Calculated properties

Calculations on monoclinic BiSb3Se2Te4 (Pm, #6) with PET-MAD-S 1.6+D3(BJ) (machine-learned potential) yield a bulk modulus B_0 of 29 GPa.
Calculations on monoclinic Mo5Hf2N7 (C2/m, #12) with DFT-PBE yield a bulk modulus B_0 of 236 GPa.
Calculations on orthorhombic TaCa2ScO6 (Pmm2, #25) with MACE-MPA-0 (machine-learned potential) yield a bulk modulus B_0 of 103 GPa.
As measured, unstrained AlSb (zincblende, F-43m) has a bulk modulus of 58.2 GPa. With MACE-MPA-0 (machine-learned potential), we obtain for AlSb (F-43m) (on the lattice of GaSb) a bulk modulus B_0 of 54 GPa.
Calculations on tetragonal PbLiN (P4_2/mmc, #131) with DFT-PBEsol yield a bulk modulus B_0 of 66 GPa.
With PET-MAD-S 1.6+D3(BJ) (machine-learned potential), we obtain for Ga4Te2SeS (P3m1) a bulk modulus B_0 of 30 GPa.
With DFT-PBEsol, we obtain for Ga3As2Sb (P3m1) (on the lattice of In3As2Sb) a bulk modulus B_0 of 19 GPa.
Calculations on monoclinic BiGaNb (Cc, #9) with PET-OMat-S (machine-learned potential) yield a bulk modulus B_0 of 87 GPa.
Calculations on orthorhombic AlInCdO4 (Imma, #74) with SevenNet-l3i5 (machine-learned potential) yield a bulk modulus B_0 of 147 GPa.
Calculations on AuNiSn2 (R3) with PET-OMat-S (machine-learned potential) yield a bulk modulus B_0 of 92 GPa.
With DFT-PBEsol, we obtain for trigonal MgCd5S5Se (P31m, #157) a bulk modulus B_0 of 59 GPa.
Calculations on orthorhombic HgCdS2 (Pmn2_1, #31) with Stillinger-Weber (force field) yield a bulk modulus B_0 of 65 GPa.
Calculations on hexagonal NbW3S8 (P-6m2, #187) with GFN1-xTB (tight binding) yield a bulk modulus B_0 of 60 GPa.
With PET-OMAD-S (machine-learned potential), we obtain for tetragonal Ag6PAs (P4/mmm, #123) a bulk modulus B_0 of 110 GPa.
Calculations on Ca4SbBiO (I4mm) with DFT-PBE yield a bulk modulus B_0 of 43 GPa.
With PW91, we obtain for hexagonal Sr2CsAsCl2 (P-6m2, #187) a bulk modulus B_0 of 23 GPa.
With PET-OMAD-S (machine-learned potential), we obtain for tetragonal Pt2PbS2Te (P-4m2, #115) a bulk modulus B_0 of 52 GPa.
When Bi (R-3m) is measured, the bulk modulus is 31.5 GPa (298 K, isothermal). Calculations on simple cubic Bi (Pm-3m) with DFT-r2SCAN yield a bulk modulus B_0 of 51 GPa.
Calculations on trigonal Zr2HfS3Se3 (P3m1, #156) with PET-MAD-S 1.6+D3(BJ) (machine-learned potential) yield a bulk modulus B_0 of 37 GPa.
With PET-MAD-S 1.6+D3(BJ) (machine-learned potential), we obtain for tetragonal Ga4P2AsSb (I-4, #82) a bulk modulus B_0 of 68 GPa.
With DFT-PBEsol, we obtain for Al3PAs2 (Imm2) a bulk modulus B_0 of 77 GPa.
Calculations on trigonal GeSSe (P3m1, #156) with PET-MAD-S 1.6+D3(BJ) (machine-learned potential) yield a bulk modulus B_0 of 39 GPa.
Calculations on cubic ZnBa2SeO6 (Fm-3m, #225) with DFT-PBE yield a bulk modulus B_0 of 115 GPa.
Calculations on tetragonal MoWO6 (P4/mmm, #123) with PET-OMat-S (machine-learned potential) yield a bulk modulus B_0 of 206 GPa.